Calculated properties

formula, space group, measured, theory, result
palladium gallium silicide PdGaSi, #216, -, r²SCAN, "optical dielectric constant (real part, 633 nm) -3.1; ε″(633 nm) 13"
francium potassium platinum oxide FrK2PtO2, #58, -, r²SCAN, electric field gradient Vzz at O -8.70 ×10²¹ V/m²; (Vxx − Vyy)/Vzz at the O site 0.08; O quadrupolar coupling constant CQ (absolute value) 5.38 MHz; position of the highest-frequency peak in the oxygen NQR spectrum 1.61 MHz
strontium platinum gallium arsenide Sr2Pt4GaAs3, #115, -, r²SCAN, interband imaginary permittivity ε″ at 3 eV 7.3; interband imaginary permittivity ε″ at 5 eV 6.3
SiO2, #33, "SiO2 (amorphous, fused silica): band gap = 9.0 eV (298 K)", HSE06, calculated VBM–CBM gap 7.62 eV
CrCuCsTe2Se, #11, -, r2SCAN+rVV10, average Cs Bader charge 0.77 e; average Cu Bader charge 0.25 e; average Cr Bader charge 1.10 e; average Te Bader charge -0.58 e; average Se Bader charge -0.95 e
strontium copper phosphide SrCu6P2, #123, -, r²SCAN, interband imaginary permittivity ε″ at 3 eV 8.1; interband imaginary permittivity ε″ at 5 eV 6.1
Sc8As3NS3, #166, -, r²SCAN, ΔHf -1.70 eV per atom
TiAu6Al, C2/m, -, r²SCAN, N(EF) 0.30 per eV per atom
Ni15PtZn4, P4/mmm, -, r²SCAN, 3d-projected electron count per Ni site in the occupied bands 8.9; Ni 3d-band center vs. EF (occupied states) -1.95 eV; 5d-projected electron count per Pt site in the occupied bands 9.0; Pt 5d-band center vs. EF (occupied states) -4.27 eV; 3d-projected electron count per Zn site in the occupied bands 10; Zn 3d-band center vs. EF (occupied states) -7.31 eV
CoGaWO6, P42nm, -, HSE06, calculated Eg^dir 2.87 eV; calculated E_gap with SO coupling 2.87 eV
monoclinic NbAlO4, -, -, r²SCAN, Nb quadrupolar coupling constant CQ (absolute value) 74.1 MHz; position of the highest-frequency peak in the niobium NQR spectrum 11.8 MHz
nickel manganese chloride NiMnCl4, #10, -, HSE06, maximum absolute site-projected moment within Mn spheres 4.48 μB; maximum absolute site-projected moment within Ni spheres 1.70 μB; maximum absolute site-projected moment within Cl spheres 0.12 μB
potassium protactinium zirconium telluride K3PaZr2Te6, #12, -, r2SCAN+rVV10, density of states at the Fermi energy including spin-orbit interaction 0.15 per eV per atom
Y6AsTe2Se3, #12, -, r2SCAN+rVV10, maximum ρλ over the transport axes 30.6 ×10⁻¹⁶ Ω m²
potassium barium fluoride KBa2F6, #71, -, HSE06, maximum absolute site-projected moment within F spheres 0.31 μB
Fe2ZrSiP, #107, -, r²SCAN, modulus of rigidity 118 GPa; modulus of elasticity in tension 278 GPa; Poisson's ratio 0.18; D_calc 6.62 g cm⁻³; B 143 GPa; universal anisotropy index A^U 0.04
CaTl2GeBr6, #146, -, r2SCAN+rVV10, energy spacing of the two uppermost valence bands 0.45 eV
CrSbO4, Cmmm, -, r2SCAN+U, mean Cr spin moment together with the spin it induces in its surroundings 3 μB
C16H26Cl4N2O8Pt, P-1, -, r2SCAN+rVV10, modulus of rigidity 7.4 GPa; modulus of elasticity in tension 19.5 GPa; Poisson's ratio 0.32; D_calc 2.17 g cm⁻³; B 17.1 GPa; universal anisotropy index A^U 2.2
Mn-Rh-Pt compound MnRhPt3, #63, -, r²SCAN, maximum ρλ over the transport axes 19.8 ×10⁻¹⁶ Ω m²
HfNbTe4, P-3m1, -, r2SCAN+rVV10, stiffness coefficient c11 85.8 GPa; stiffness coefficient c12 13.5 GPa; stiffness coefficient c13 12.7 GPa; stiffness coefficient c33 37.9 GPa; stiffness coefficient c44 16.4 GPa; stiffness coefficient c14 -5.8 GPa
lithium copper oxide Li4Cu3O6, #8, -, r²SCAN, net spin moment 0.08 μB/atom
titanium gallium aluminum carbide Ti4GaAlC2, #187, -, r²SCAN, ΔHf -0.82 eV per atom
sodium zinc tin oxide Na2ZnSnO4, #10, -, r²SCAN, electric field gradient Vzz at Zn 4.01 ×10²¹ V/m²; (Vxx − Vyy)/Vzz at the Zn site 0.22; Zn quadrupolar coupling constant CQ (absolute value) 11.8 MHz; position of the highest-frequency peak in the zinc NQR spectrum 3.51 MHz; electric field gradient Vzz at Sn -10.6 ×10²¹ V/m²; (Vxx − Vyy)/Vzz at the Sn site 0.61
Ga2GeS, I-42d, -, HSE06, calculated Eg^dir 1.57 eV; calculated E_gap with SO coupling 1.55 eV
potassium plutonium oxide K5PuO5, #15, -, r2SCAN+U, μ0M 0.16 T
AlLi2Na3Si2O8, #64, -, r²SCAN, distance between the nearest silicon and oxygen atoms 1.59 Å; distance between the nearest aluminum and oxygen atoms 1.74 Å; distance between the nearest lithium and oxygen atoms 1.89 Å; distance between the nearest sodium and oxygen atoms 2.21 Å
FeTi5P6O24, #1, -, r2SCAN+U shifted to the HSE06 gap, calculated E_onset − Eg 0.00 eV; photon energy hν at the 10 per micron onset of direct absorption 1.32 eV; absorption coefficient at 589 nm from direct transitions 2.1 per μm; η_max of an ideal 0.5 μm thick solar cell (direct transitions only) 23.0 %
Mg5Pt, Cmcm, -, r²SCAN, calculated E_gap with SO coupling 0.00 eV
Mn-Ir compound MnIr3, #65, -, r2SCAN+SOC, m_orb(Mn) for M ∥ b 0.060 μB; orbital magnetic moment of manganese with spins along c 0.073 μB
tantalum cobalt boride TaCo2B2, #139, -, r²SCAN, Co quadrupolar coupling constant CQ (absolute value) 25.3 MHz; position of the highest-frequency peak in the cobalt NQR spectrum 5.43 MHz; electric field gradient Vzz at B -0.05 ×10²¹ V/m²; (Vxx − Vyy)/Vzz at the B site 0.00; B quadrupolar coupling constant CQ (absolute value) 0.044 MHz; position of the highest-frequency peak in the boron NQR spectrum 0.022 MHz
barium palladium arsenide BaPd2As2, #11, -, r²SCAN, interband imaginary permittivity ε″ at 3 eV 5.6; interband imaginary permittivity ε″ at 5 eV 7.3